Calculated properties

At the DFT-PBE level, Re$_{4}$NbTa$_{3}$Hf$_{4}$ [P2/m, No. 10] shows a formation energy of -0.33 eV atom⁻¹.
At the DFT-PBE level, a (001) slab of B1 lead monosulfide (9.0 Å film) (remark: doubtful: it includes the strain energy of another functional's geometry) shows a surface energy per unit area of 0.24 J/m2.
At the DFT-PBEsol level, NiCoPt$_{2}$Ir$_{4}$Si$_{8}$ [Cm, No. 8] shows a formation energy of -0.73 eV atom⁻¹.
According to DFT-PBEsol, Si$_{6}$Ge$_{3}$CSn$_{2}$ [P1, No. 1] has an average distance from C to its 4 nearest neighbors of 1.994 angstrom.